Calculated properties

compound; symmetry; theory; effective mass of electrons [mₑ]
triclinic C18H13BrSe; P-1; r2SCAN+rVV10; 12.00
rhombohedral Sr2NBr; R-3m; r²SCAN; 0.55
Na2InO2F; Pmmn; r²SCAN; 0.45
hexagonal PtFe2Ba3O9; P6_3mc; r2SCAN+U; 2.50